| compound | system | theory | remark | ETS − E(gas-phase reactant) [eV] |
|---|---|---|---|---|
| the reaction Mo(PhEt)2* → Mo(PhEt)* + PhEt* on Mo(111) | PhEt: ethylbenzene | optB88-vdW//rev-vdW-DF2 | the same calculation in rev-vdW-DF2 missed its lab check | -2.50 |
| reaction TiCpCl3* → TiCpCl2* + Cl* on Al-terminated Al3Ti(110) precovered with 7.1 CH3 per nm² | 1.4 nm² surface supercell | r²SCAN+rVV10//rev-vdW-DF2 | the same calculation in rev-vdW-DF2 missed its lab check on clean surfaces' barriers; the layer has a lower arrangement that the search missed; the saddle has no imaginary mode on a rigid slab; the program warned about an electronic state; the search may have missed a lower arrangement of the layer; the layer is metastable | 0.26 |
| reaction Si3H8* → SiH3SiHSiH3* + H* on Si-terminated MnP-type RhSi(011) (axes b < a < c) precovered with 4.4 CH2CHCH2 per nm² | 1.58 nm² surface supercell | RPBE//rev-vdW-DF2 | the saddle has no imaginary mode on a rigid slab; the barrier may be too low, as DFT didn't follow the whole path | 2.71 |
| reaction Al(N(CH3)2)2(EtCp)* → Al(N(CH3)2)(EtCp)* + N(CH3)2* on Al-terminated Ni2Al3(10-11) | - | r²SCAN+rVV10//rev-vdW-DF2 | the same calculation in rev-vdW-DF2 missed its lab check; the barrier may be far too high, as the path may not begin at the reactant's lowest pose | -2.70 |